Computed values

monoclinic Ru2RbO4F3 (C2)
functional: r²SCAN+rVV10
largest altermagnetic band splitting: 0.36 eV
average altermagnetic spin splitting: 0.112 eV
energy of the lowest non-altermagnetic order relative to the lowest altermagnetic order: -0.1 meV per magnetic atom

FeSbO4 (Pnc2)
functional: r²SCAN+rVV10
largest altermagnetic band splitting: 0.19 eV
average altermagnetic spin splitting: 0.040 eV
energy of the lowest non-altermagnetic order relative to the lowest altermagnetic order: 3.3 meV per magnetic atom

orthorhombic AgF4 (Fdd2)
functional: r²SCAN
largest altermagnetic band splitting: 0.12 eV
average altermagnetic spin splitting: 0.014 eV
energy of the lowest non-altermagnetic order relative to the lowest altermagnetic order: 0.6 meV per magnetic atom

orthorhombic Mn2ClF3 (Imm2)
functional: r²SCAN+U
largest altermagnetic band splitting: 0.25 eV
average altermagnetic spin splitting: 0.043 eV
energy of the lowest non-altermagnetic order relative to the lowest altermagnetic order: 6.9 meV per magnetic atom

β-titanium(III) chloride (P63/mcm)
functional: r²SCAN+U+rVV10
largest altermagnetic band splitting: 0.02 eV
average altermagnetic spin splitting: 0.005 eV
energy of the lowest non-altermagnetic order relative to the lowest altermagnetic order: -0.1 meV per magnetic atom

orthorhombic Mn3MgCsAs3 (Pma2)
functional: r²SCAN+rVV10
largest altermagnetic band splitting: 0.28 eV
average altermagnetic spin splitting: 0.051 eV
energy of the lowest non-altermagnetic order relative to the lowest altermagnetic order: 0.4 meV per magnetic atom

monoclinic MnMgBrCl3 (Cc)
functional: r²SCAN+U+rVV10
largest altermagnetic band splitting: 0.41 eV
average altermagnetic spin splitting: 0.064 eV
energy of the lowest non-altermagnetic order relative to the lowest altermagnetic order: 3.1 meV per magnetic atom

orthorhombic MnNa2I4 (Pbam)
functional: r²SCAN+U+rVV10
largest altermagnetic band splitting: 0.14 eV
average altermagnetic spin splitting: 0.016 eV
energy of the lowest non-altermagnetic order relative to the lowest altermagnetic order: -0.2 meV per magnetic atom

monoclinic NiOsO4H (Cc)
functional: r²SCAN+U
largest altermagnetic band splitting: 0.60 eV
average altermagnetic spin splitting: 0.109 eV
energy of the lowest non-altermagnetic order relative to the lowest altermagnetic order: 13.2 meV per magnetic atom

tetragonal Cr2BaH4O (I4mm)
functional: r²SCAN
largest altermagnetic band splitting: 0.64 eV
average altermagnetic spin splitting: 0.211 eV
energy of the lowest non-altermagnetic order relative to the lowest altermagnetic order: 0.9 meV per magnetic atom

tetragonal FeLiCl4 (P-42c)
functional: r²SCAN+rVV10
largest altermagnetic band splitting: 0.30 eV
average altermagnetic spin splitting: 0.059 eV
energy of the lowest non-altermagnetic order relative to the lowest altermagnetic order: 1.2 meV per magnetic atom

monoclinic CoRbO2 (P21/c)
functional: r²SCAN+U
largest altermagnetic band splitting: 0.11 eV
average altermagnetic spin splitting: 0.021 eV
energy of the lowest non-altermagnetic order relative to the lowest altermagnetic order: -0.1 meV per magnetic atom

tetragonal OsFeO4 (P-421m)
functional: r²SCAN+U
largest altermagnetic band splitting: 0.50 eV
average altermagnetic spin splitting: 0.074 eV
energy of the lowest non-altermagnetic order relative to the lowest altermagnetic order: 3.7 meV per magnetic atom

orthorhombic Fe2CaSrO5 (Pmc21)
functional: r²SCAN
largest altermagnetic band splitting: 0.01 eV
average altermagnetic spin splitting: 0.003 eV
energy of the lowest non-altermagnetic order relative to the lowest altermagnetic order: 60.1 meV per magnetic atom

orthorhombic Tc2RbO3F3 (Fdd2)
functional: r²SCAN+rVV10
largest altermagnetic band splitting: 0.07 eV
average altermagnetic spin splitting: 0.017 eV
energy of the lowest non-altermagnetic order relative to the lowest altermagnetic order: 281.6 meV per magnetic atom

monoclinic ferrous carbonate (C2/c)
functional: r²SCAN+U
largest altermagnetic band splitting: 0.11 eV
average altermagnetic spin splitting: 0.025 eV
energy of the lowest non-altermagnetic order relative to the lowest altermagnetic order: 1.9 meV per magnetic atom

monoclinic FeScO4H2 (Cc)
functional: r²SCAN+U
largest altermagnetic band splitting: 0.30 eV
average altermagnetic spin splitting: 0.051 eV
energy of the lowest non-altermagnetic order relative to the lowest altermagnetic order: 7.8 meV per magnetic atom

tetragonal Co2PO4F (I41/amd)
functional: r²SCAN+U+rVV10
largest altermagnetic band splitting: 0.24 eV
average altermagnetic spin splitting: 0.057 eV
energy of the lowest non-altermagnetic order relative to the lowest altermagnetic order: 3.5 meV per magnetic atom

monoclinic Fe2CuNaSe3S (Cm)
functional: r²SCAN
largest altermagnetic band splitting: 0.33 eV
average altermagnetic spin splitting: 0.079 eV
energy of the lowest non-altermagnetic order relative to the lowest altermagnetic order: 1.2 meV per magnetic atom

orthorhombic MoCrBr6 (Fdd2)
functional: r²SCAN+rVV10
largest altermagnetic band splitting: 0.65 eV
average altermagnetic spin splitting: 0.115 eV
energy of the lowest non-altermagnetic order relative to the lowest altermagnetic order: 0.6 meV per magnetic atom

orthorhombic FeZnCsF6 (Imma)
functional: r²SCAN+U
largest altermagnetic band splitting: 0.36 eV
average altermagnetic spin splitting: 0.050 eV
energy of the lowest non-altermagnetic order relative to the lowest altermagnetic order: 0.5 meV per magnetic atom

Na2CoO3 (Cmc21)
functional: r²SCAN
largest altermagnetic band splitting: 0.11 eV
average altermagnetic spin splitting: 0.024 eV
energy of the lowest non-altermagnetic order relative to the lowest altermagnetic order: 0.5 meV per magnetic atom

Rh2O3(II)-type iron sesquioxide
functional: r²SCAN+U
largest altermagnetic band splitting: 0.27 eV
average altermagnetic spin splitting: 0.043 eV
energy of the lowest non-altermagnetic order relative to the lowest altermagnetic order: 43.0 meV per magnetic atom

tetragonal Mn2CoO6 (P42/mnm)
functional: r²SCAN
largest altermagnetic band splitting: 0.34 eV
average altermagnetic spin splitting: 0.058 eV
energy of the lowest non-altermagnetic order relative to the lowest altermagnetic order: 7.4 meV per magnetic atom

MnSiN2 (I-42d)
functional: r²SCAN
largest altermagnetic band splitting: 0.09 eV
energy of the lowest non-altermagnetic order relative to the lowest altermagnetic order: 60.8 meV per magnetic atom

Cs2ZnMn2Te4 (P42/nnm)
functional: r²SCAN+rVV10
largest altermagnetic band splitting: 0.50 eV
energy of the lowest non-altermagnetic order relative to the lowest altermagnetic order: 0.8 meV per magnetic atom

orthorhombic Fe2NaOF5 (Imm2)
functional: r²SCAN+U
largest altermagnetic band splitting: 0.44 eV
energy of the lowest non-altermagnetic order relative to the lowest altermagnetic order: 36.8 meV per magnetic atom

tetragonal Fe2MnF6 (P42/mnm)
functional: r²SCAN+U
largest altermagnetic band splitting: 0.37 eV
average altermagnetic spin splitting: 0.046 eV
energy of the lowest non-altermagnetic order relative to the lowest altermagnetic order: 7.1 meV per magnetic atom

NaMn2SbSe (I41md)
functional: r²SCAN
largest altermagnetic band splitting: 0.65 eV
average altermagnetic spin splitting: 0.261 eV
energy of the lowest non-altermagnetic order relative to the lowest altermagnetic order: 0.5 meV per magnetic atom

tetragonal PdNi2F6 (P42/mnm)
functional: r²SCAN+U
largest altermagnetic band splitting: 0.21 eV
average altermagnetic spin splitting: 0.047 eV
energy of the lowest non-altermagnetic order relative to the lowest altermagnetic order: 8.0 meV per magnetic atom

double perovskite ReFeMn2O6
functional: r²SCAN+U
largest altermagnetic band splitting: 0.27 eV
average altermagnetic spin splitting: 0.072 eV
energy of the lowest non-altermagnetic order relative to the lowest altermagnetic order: 16.4 meV per magnetic atom

orthorhombic manganese selenite (Pnma)
functional: r²SCAN+rVV10
largest altermagnetic band splitting: 0.05 eV
average altermagnetic spin splitting: 0.010 eV
energy of the lowest non-altermagnetic order relative to the lowest altermagnetic order: 5.1 meV per magnetic atom